Computed values

Cu5La [F-43m] | LDA+SOC | density of states within about 0.2 eV of the Fermi energy 0.465 states/eV per atom